Simulation summary

trigonal Ga2AlN3 (space group P3m1, no. 156), P3m1 chemical order, 17% hetero-pairs
functional: SCAN
remark: doubtful: it includes the strain energy of another functional's geometry
energy relative to the P63mc order: -0.175 meV/atom